Computed values

formula  system  functional  remark  isotropic part of the 69Ga hyperfine tensor at the atom with the largest spin, charge state 0 [MHz]
nitrogen vacancy (V_N) in the vicinity of the Al₂O₃/Al₀.₂₅Ga₀.₇₅N(0001) interface  Al₀.₂₅Ga₀.₇₅N (000-1) N-face against Al₂O₃, interface 2, 3.5 Å into Al₀.₂₅Ga₀.₇₅N, site bonded to 4 Ga  hybrid DFT (HSE06)  one site in one model; this method missed its lab check  563.9